First-principles data

Within HSE06-D3(BJ)//r2SCAN+rVV10, the reaction Si2H6(g) + H* → Si2H5* + H2(g) (exchange with a surface group; the molecule's Si atom gives one of its own H atoms to the leaving group, and takes the surface's) at a surface Ge atom on (110) face of germanium capped with hydrogen atoms (1.36 nm² surface cell) (remark: not checked against measurements) is found to have an activation barrier (from the adsorbed state) of 2.13 eV, a transition-state energy (relative to the separated reactants) of 1.78 eV, a reverse barrier (from the adsorbed products) of 2.36 eV and an overall barrier (largest rise from any state to a later one, desorption included) of 2.13 eV.
The etch step *PH2 + *PH → *P + PH3(g) (PH3 forming from PH2 and a neighbouring PH; once the site has reacted with 3 HF) on bare GaP(110) (1.25 nm² cell) was studied in HSE06-D3(BJ)//r2SCAN+rVV10 (remark: its k-points omit Γ, so the gap may be too wide; the product's form varies between like surfaces), where its calculated gap of the thin slab with its surface states (after the step, with any gaseous product gone) equals 2.23 eV, its highest occupied level of the slab (after the step, with any gaseous product gone, relative to vacuum) equals -6.66 eV and its lowest unoccupied level of the slab (after the step, with any gaseous product gone, relative to vacuum) equals -4.42 eV.